Within DFT-r2SCAN, interstitial H next to interstitial N in wurtzite AlN (space group P63mc) (charge -2) is found to have a Bader effective charge of an individual Al atom at a distance of 2.7 Å from the defect center of 2.40 e, a Bader effective charge of an individual Al atom at a distance of 2.8 Å from the defect center of 2.41 e, a Bader effective charge of an individual N atom at a distance of 2.9 Å from the defect center of -2.37 e, an average net Bader charge of 2 nitrogen atoms at a distance of 3.0 Å from the defect centre of -2.39 e, a Bader effective charge of an individual N atom at a distance of 3.6 Å from the defect center of -2.39 e and an average net Bader charge of 2 nitrogen atoms at a distance of 3.7 Å from the defect centre of -2.38 e. Within r2SCAN+rVV10, Al single atom on freestanding graphene with a V6 hole (one C6 ring removed) edged by 6 substitutional O atoms (at the relaxed adatom position) is found to have a q_Bader(Al) of 1.00 e, a Hirshfeld-partitioned spin magnetization on Al of 0.00 Bohr magnetons, a N↑ − N↓ of 0 Bohr magnetons and a minimum Al–O separation of 2.26 Å. Within r2SCAN on r2SCAN+rVV10 geometries, a surface Al atom (bonded to 6 O; 0.7 Å below the adsorbate-free surface's top heavy atom) beside the adsorbed product of the step SiMe3Cl → SiMe3* + Cl* on clean α-Al2O3(0001) surface (surface coverage 0.73 nm⁻²) (remark: the product may have lower forms) is found to have a Bader effective charge of aluminum in the ground state of 2.49 e and an Al Bader charge (core-hole state, incl. hole charge) of 2.92 e. an isolated Al atom dissolved in sp²-bonded a-BN (q = +1, mean over supercells) was studied in DFT-r2SCAN (remark: the glass is a bond-switching model), where its Bader charge of Al at the start of migration equals 2.42 e, its N↑ − N↓ in the initial state of migration equals 0 Bohr magnetons, its distance from Al to its nearest atom at the start of migration equals 1.83 Å and its E_strain(IS) of the amorphous host, migration equals 2.69 eV. Within r2SCAN on r2SCAN+rVV10 geometries, an Al atom (in AlCl; bonded to Cl, and to 3 O of the surface) of the adsorbed product of the step O-H* + O-AlMeCl* → (O)2AlCl* + CH4 (earlier: AlMe2Cl monomer binds at O-H and loses Me as CH4) on amorphous SiO2 with 4.1 OH groups/nm² (surface coverage 0.69 nm⁻²) (remark: one small patch, and a learned potential made the glass; the surface is metastable, as it has a lower form; the product may have lower forms) is found to have a Bader effective charge of aluminum in the ground state of 2.47 e, an Al Bader charge (core-hole state, incl. hole charge) of 2.85 e and a gain in QTAIM electron population of the adsorbate due to the core hole (exaggerates the charge transfer) of 0.39. Within r2SCAN on r2SCAN+rVV10 geometries, a surface Al atom (bonded to 6 Ru and 3 Al, and to N of the adsorbate; level with the adsorbate-free surface's top heavy atom) beside adsorbed atomic N on pristine RuAl(110) (surface coverage 1.00 nm⁻²) is found to have a Bader effective charge of aluminum in the ground state of 1.91 e and an Al Bader charge (core-hole state, incl. hole charge) of 0.74 e. A surface Al atom (bonded to 6 Ni and 2 Al, and to N of the adsorbate; 0.4 Å above the adsorbate-free surface's top heavy atom; one of 2 alike) beside intact adsorbed Zr(NMe2)4 on pristine NiAl(110) (surface coverage 1.08 nm⁻²) was studied in r2SCAN on r2SCAN+rVV10 geometries, where its Bader effective charge of aluminum in the ground state equals 1.81 e and its Al Bader charge (core-hole state, incl. hole charge) equals 0.49 e. Within DFT-r2SCAN, Al interstitial in a-NbN (largest-void insertion with ionic relaxation, mean of the per-site values) (remark: a learned potential made the glass) is found to have a Bader effective charge of Al at its stable site, positive for electron loss of 1.59 e, a VB(Al), relaxed site of 8.6 Å3, an atomic magnetic moment of Al at a local energy minimum of 0.0 Bohr magnetons and a first-neighbour distance of the Al atom at its local energy minimum of 1.91 Å. Within DFT-r2SCAN, interstitial H in rhombohedral LaAlO3 (space group R-3c) (charge +1) is found to have a Bader effective charge of an individual Al atom at a distance of 3.4 Å from the defect center of 2.52 e, a Bader effective charge of an individual O atom at a distance of 3.6 Å from the defect center of -1.56 e and a Bader effective charge of an individual O atom at a distance of 4.8 Å from the defect center of -1.54 e. Al substituting for W in amorphous W36Si14N50 (mean across local environments, one per site) was studied in DFT-r2SCAN (remark: a learned potential made the glass), where its q_Bader(Al) equals 2.28 e, its volume assigned to aluminum by Bader partitioning of the charge density equals 5.0 Å3, its Al magmom equals 0.0 Bohr magnetons and its shortest interatomic distance from Al equals 1.89 Å. Within DFT-r2SCAN, Al interstitial in a-TiB2 (largest-void insertion with ionic relaxation, mean of the per-site values) (remark: a learned potential made the glass) is found to have an electrons lost by Al at the lowest-barrier hop's transition state (Bader analysis) of 1.53 e, a Bader volume of Al at the saddle point of the lowest-barrier hop of 8.5 Å3, an Al magmom at the transition state of the easiest hop of 0.0 Bohr magnetons and a distance between Al and the closest neighboring atom at the saddle point of the lowest-barrier jump of 2.07 Å. Within r2SCAN on r2SCAN+rVV10 geometries, an Al atom (bonded to 3 Cl, and to O of the surface) of intact adsorbed AlCl3 on fully oxygen-covered TiN(111), with the O adatoms extending the N sublattice and a third of them carrying H (surface coverage 1.08 nm⁻²) (remark: an idealized termination) is found to have a Bader effective charge of aluminum in the ground state of 2.41 e, an Al Bader charge (core-hole state, incl. hole charge) of 2.58 e and a gain in QTAIM electron population of the adsorbate due to the core hole (exaggerates the charge transfer) of 0.43. Within DFT-r2SCAN, Al interstitial in a-TiN (largest-void insertion with ionic relaxation, mean of the per-site values) (remark: a learned potential made the glass) is found to have a Bader effective charge of Al at its stable site, positive for electron loss of 1.83 e, a VB(Al), relaxed site of 7.2 Å3, an atomic magnetic moment of Al at a local energy minimum of 0.0 Bohr magnetons and a first-neighbour distance of the Al atom at its local energy minimum of 1.89 Å. An Al atom (bonded to 4 Cl; one of 2 alike) of gaseous aluminium trichloride dimer (Al2Cl6) (molecule in vacuo) was studied in r2SCAN on r2SCAN+rVV10 geometries, where its Bader effective charge of aluminum in the ground state equals 2.38 e and its Al Bader charge (core-hole state, incl. hole charge) equals 2.52 e. A surface Al atom (bonded to 6 Al, and to Cl of the adsorbate; 0.4 Å above the adsorbate-free surface's top heavy atom) beside reacted SiCl4 (split into Cl3Si (on Al) and Cl (on Al)) on bare (111)-oriented aluminum surface (surface coverage 0.91 nm⁻²) was studied in r2SCAN on r2SCAN+rVV10 geometries (remark: other products may be lower), where its Bader effective charge of aluminum in the ground state equals 0.81 e and its Al Bader charge (core-hole state, incl. hole charge) equals -0.42 e. an extra Al atom in borophosphosilicate glass with three B and two P to 14 Si (charge +1, mean over cells) was studied in DFT-r2SCAN (remark: the glass is a bond-switching model), where its Q_Bader(Al) at the saddle point of the migration path equals 1.39 e, its M_tot (migration transition state) equals 0 Bohr magnetons, its nearest-neighbour distance of Al at the migration saddle point equals 1.94 Å and its network deformation energy of the glass in the activated state of the diffusion hop equals 1.98 eV. single Al atom on suspended h-BN monolayer containing one Stone-Wales (5-7-7-5) defect (adsorption site on approach from below) was studied in r2SCAN+rVV10 (remark: the atom heals the defect), where its q_Bader(Al) equals 0.63 e, its Hirshfeld-partitioned spin magnetization on Al equals 0.34 Bohr magnetons, its N↑ − N↓ equals 1 Bohr magnetons, its minimum Al–N separation equals 2.28 Å and its minimum Al–B separation equals 2.40 Å. Within DFT-r2SCAN, an Al atom (bonded to 5 O at 1.77 to 1.98 Å; 3.7 Å into the amorphous Al2O3 from the electrode's outer plane) in a stack of a-Al2O3 between ruthenium (0001) contacts (remark: one small model of the interface; the stack has a lower, rebuilt form) is found to have a Bader atomic charge QB(Al) in the electronic ground state of 2.59 e and an electron accumulation on the atom upon its core ionization, counted over bands within approx. 1 eV of the Fermi level of 0.00. Within DFT-r2SCAN, an Al atom (bonded to 6 O at 1.82 to 2.19 Å; 3.3 Å into the amorphous Al2O3 from the electrode's outer plane) in a stack of amorphous Al2O3 between W(110) electrodes (remark: one small model of the interface; the stack has a lower, rebuilt form) is found to have a Bader atomic charge QB(Al) in the electronic ground state of 2.59 e and an electron accumulation on the atom upon its core ionization, counted over bands within approx. 1 eV of the Fermi level of 0.01. Within DFT-r2SCAN, Al substituting for Ni in amorphous Ni50Zr50 (mean across local environments, one per site) (remark: a learned potential made the glass) is found to have a q_Bader(Al) of -0.56 e, a volume assigned to aluminum by Bader partitioning of the charge density of 18.6 Å3, an Al magmom of 0.0 Bohr magnetons and a shortest interatomic distance from Al of 2.54 Å. Within r2SCAN+rVV10, one Al atom on free-standing monolayer 1T-PtSe2 with one Se vacancy in the upper face (where it lands from below) is found to have a q_Bader(Al) of 1.68 e, a Hirshfeld-partitioned spin magnetization on Al of 0.00 Bohr magnetons, a N↑ − N↓ of 1 Bohr magnetons and a minimum Al–Se separation of 2.37 Å.